aqueous [Ni(HO2)(OH)(H2O)4], octahedral, triplet, ligand bound by 1 O, protonated at O; ligand, in any protonation state: peroxide
functional: B3LYP-D4/C-PCM with no outer waters
bond distance R(Ni–O) to the ligand: 2.016 Å
Ni–O(hydroxo) bond length: 2.023 Å
shortest Ni–OH2 bond length: 2.137 Å
maximum Ni–O(water) bond length: 2.160 Å